Calculated properties

F on O's site next to Sc on Hf's site in HfO2 [Pca21] (charge -1, spin 1/2, on the O site with 3 Hf at a mean 2.10 Å, about C1 symmetry, nucleus: Hf with 7 O at 2.04 to 2.26 Å, 3.25 Å from the atom with the most spin) was studied in DD-PBE0 on HSE06 geometries (remark: this charge is never the stable one; the electron may be partly the host's own), where its Voronoi atomic spin population ρ equals 0.227 electrons.